First-principles data

HSE06 predicts that Si substituting for In in Au5InGe (P4/mmm) (1 in 4) has a density of states within about 0.4 eV of the Fermi energy of 0.259 states/eV per atom.